Calculated properties

BaNd2CoO5 (100) (space group Immm), top layer BaNd2CoO5, then BaNd2CoO5 by r²SCAN+U (remark: 4f levels left out) → empty surface states below conduction bottom 0.18 eV, tensile surface stress averaged over directions 0.8 N/m
La4Ge3S12 (10-10) (space group R3c), top layer S, then Ge, from the bulk band edges by r2SCAN meta-GGA → ionization energy 6.23 eV
MgP2O6 (space group C2/c), substitutional Al impurity at the Mg site (Al_Mg), Wyckoff position 4c at (0.25, 0.25, 0), growth conditions giving the defect its lowest formation energy by r²SCAN with HSE06 band edges (remark: further charges may be stable) → formation energy with Fermi level in mid gap 0.72 eV
CaPt2 (space group P63/mmc), dilute limit of Si doping by r2SCAN meta-GGA (remark: it replaces Pt) → heat of solution at saturation 0.27 eV, change of volume -3.7 Å³ per solute atom